Computed values

Ag2Cu7 in R-3, Pd substituting for Cu (next to 6 Ag and 6 Cu), 1 in 28; DFT (r2SCAN); length of lattice vector a 4.604 Å; lattice constant c 19.08 Å; average distance from the dopant site to its 12 nearest neighbors 2.683 Å; relative variation of the volume per atom 0.916 %
NbMoSi in P31m; DFT (r2SCAN); length of lattice vector a 6.918 Å; lattice constant c 3.337 Å
NiAs-type aluminum arsenide in P6₃/mmc, As-site Sb, 1 out of 18; DFT (r2SCAN); length of lattice vector a 3.777 Å; lattice constant c 5.945 Å; average distance from the dopant site to its 6 nearest neighbors 2.771 Å; relative variation of the volume per atom 1.646 %
Zn₃Se₂Te in P6₃mc; hybrid DFT (HSE06); length of lattice vector a 4.130 Å; lattice constant c 20.34 Å
ScPSe in P4/nmm, P-site As, 6.25% As doping; DFT (PBEsol); length of lattice vector a 3.563 Å; lattice constant c 8.260 Å; relative variation of the volume per atom 0.300 %
enargite-type Cu₃SbS₄, S-site Si (site 3 of 3), 1 out of 16; DFT (r2SCAN); length of lattice vector a 7.556 Å; b 6.490 Å; lattice constant c 6.354 Å; average distance from the dopant site to its 4 nearest neighbors 2.400 Å; relative variation of the volume per atom 0.578 %
Ti₃AsN in Cmcm; DFT (r2SCAN); length of lattice vector a 3.251 Å; b 10.32 Å; lattice constant c 7.927 Å
Mg₄La₅Ag in P4/mmm; DFT (r2SCAN); length of lattice vector a 3.957 Å; lattice constant c 19.58 Å
IGZO (InGaZnO₄) in R3m, Zn-site Fe, 1 out of 4; DFT (r2SCAN); length of lattice vector a 3.321 Å; lattice constant c 25.78 Å; relative variation of the volume per atom 0.709 %
Mg₂Nb₂O₇ in C2/m; hybrid DFT (HSE06); length of lattice vector a 6.561 Å; b 8.766 Å; lattice constant c 5.272 Å; D_calc 3.881 g/cm^3; mean nearest-neighbor separation 1.879 Å; lattice angle β of the conventional cell 102.1 °
wolframite-type nickel molybdate, Mo-site Hf, 1 out of 4; DFT (r2SCAN) (remark: not the ground state); length of lattice vector a 4.540 Å; b 5.566 Å; lattice constant c 4.937 Å; average distance from the dopant site to its 6 nearest neighbors 2.080 Å; relative variation of the volume per atom -0.890 %
LaYO₂Te in I4mm, Te-site Sb, 1 out of 5; DFT (r2SCAN); length of lattice vector a 4.014 Å; lattice constant c 13.00 Å; average distance from the dopant site to its 22 nearest neighbors 3.801 Å; relative variation of the volume per atom 0.686 %
NbIr₂Cu in I4/mmm; DFT (r2SCAN); length of lattice vector a 3.982 Å; lattice constant c 7.294 Å; D_calc 15.53 g/cm^3; mean nearest-neighbor separation 2.700 Å; min. internuclear distance 2.700 Å
HfZr2CN2 in I4/mmm; DFT (r2SCAN); length of lattice vector a 3.252 Å; lattice constant c 13.86 Å; D_calc 9.082 g/cm^3; mean nearest-neighbor separation 2.288 Å; min. internuclear distance 2.276 Å
Hf₂TaS₄Se₂ in P3̄m1, S-site P (site 2 of 2), 1 out of 16; r²SCAN+D3(BJ); length of lattice vector a 3.581 Å; lattice constant c 17.80 Å; average distance from the dopant site to its 3 nearest neighbors 2.548 Å; relative variation of the volume per atom -1.170 %
geikielite (MgTiO3) in R-3, Cd substituting for Ti, 7.14% Cd; hybrid DFT (HSE06); length of lattice vector a 5.063 Å; lattice constant c 13.93 Å; average distance from the dopant site to its 6 nearest neighbors 2.165 Å; relative variation of the volume per atom 1.239 %
2H-silver, substitutional Sb impurity, 5.56% Sb doping; DFT (r2SCAN); length of lattice vector a 2.925 Å; lattice constant c 4.784 Å; average distance from the dopant site to its 12 nearest neighbors 2.967 Å; relative variation of the volume per atom 2.204 %
full-Heusler Co₂FeAl, Co-site Li, 6.25% Li doping; DFT (r2SCAN); length of lattice vector a 5.670 Å; average distance from the dopant site to its 8 nearest neighbors 2.480 Å; relative variation of the volume per atom 0.703 %
Y₂PdSe in R3̄m, Se-site Cl, 1 out of 7; DFT (r2SCAN); length of lattice vector a 3.948 Å; lattice constant c 21.71 Å; relative variation of the volume per atom -0.059 %
Ni2CuAl in I-4m2; DFT (r2SCAN); length of lattice vector a 3.566 Å; lattice constant c 7.115 Å; D_calc 7.631 g/cm^3; mean nearest-neighbor separation 2.519 Å; min. internuclear distance 2.519 Å
γ′-Pt₃Al; DFT (r2SCAN); length of lattice vector a 3.891 Å; D_calc 17.26 g/cm^3; mean nearest-neighbor separation 2.751 Å; Pt–neighbour distance averaged over the 12 closest atoms 2.751 Å; vs experimental value: a = 3.876 Å (Cu3Au type); Pt3Al (phase not stated): density = 17.453 g/cm³ (X-ray)
Sr2Ti2AsSbOF2 in I4mm, Cl substituting for O, 1 in 4; DFT (r2SCAN); length of lattice vector a 4.182 Å; lattice constant c 19.82 Å; average distance from the dopant site to its 4 nearest neighbors 2.365 Å; relative variation of the volume per atom 3.311 %
Ta₂WAlC₂ in P3m1; DFT (r2SCAN); length of lattice vector a 3.075 Å; lattice constant c 18.98 Å
Ti3TaAl4 in C2/m, Ga substituting for Al (site 1 of 2), 1 in 16; DFT (r2SCAN); length of lattice vector a 9.899 Å; b 5.622 Å; lattice constant c 4.952 Å; average distance from the dopant site to its 12 nearest neighbors 2.834 Å; relative variation of the volume per atom -0.235 %
LaNiSi2 in R-3m; DFT (r2SCAN); length of lattice vector a 3.920 Å; lattice constant c 16.43 Å; D_calc 5.779 g/cm^3; mean nearest-neighbor separation 2.536 Å; min. internuclear distance 2.352 Å
Ca₂LaRh in Cmcm, Rh-site Ru, 1 out of 6; DFT (r2SCAN); length of lattice vector a 3.958 Å; b 13.06 Å; lattice constant c 9.890 Å; average distance from the dopant site to its 2 nearest neighbors 2.496 Å; relative variation of the volume per atom -0.018 %
NaBTiO₄ in I4̄; hybrid DFT (HSE06); length of lattice vector a 4.929 Å; lattice constant c 7.300 Å
B2 IrAl, Ir-site Li, 1 out of 16; DFT (r2SCAN); length of lattice vector a 2.990 Å; average distance from the dopant site to its 8 nearest neighbors 2.551 Å; relative variation of the volume per atom -0.306 %
Hg₇STe₆ in I4̄m2; DFT (r2SCAN); length of lattice vector a 4.608 Å; lattice constant c 44.91 Å
V₈Ni in I4/mmm; DFT (PBEsol); length of lattice vector a 8.695 Å; lattice constant c 3.002 Å; D_calc 6.822 g/cm^3; mean nearest-neighbor separation 2.526 Å; min. internuclear distance 2.524 Å
BaMo6Te6 in P-6, Sn substituting for Mo (site 1 of 2), 1 in 12; DFT (r2SCAN); length of lattice vector a 9.691 Å; lattice constant c 4.596 Å; average distance from the dopant site to its 10 nearest neighbors 2.880 Å; relative variation of the volume per atom 1.050 %
Mg₂Zn₆S₅Se₃ in P3m1; DFT (r2SCAN); length of lattice vector a 3.928 Å; lattice constant c 25.76 Å